GaN (gallium nitride), Va_N-Fe_Ga pair, charge +3, spin 5/2, about C3v symmetry, nucleus: Ga with 4 N at 1.93 to 1.95 Å, 5.0 Å from the atom with the most spin, mean of 3 alike / DD-PBE0 on HSE06 geometries (remark: the isotropic part lacks core polarization) / A_iso(⁶⁹Ga): 0.41 MHz / Ga-69 dipolar hyperfine constant A_dip (A∥ = A_iso + 2A_dip): 0.14 MHz